First-principles data

Formula; Symmetry; System; Theory; Remark; Average DOS within approximately ±0.4 eV of the Fermi level [states/eV per atom]
La; #139; -; WC; -; 1.625
Pb2CdSnTe4; #74; Imma site ordering, fraction of unlike pairs = 46%; GGA-PBEsol; doubtful; 0.175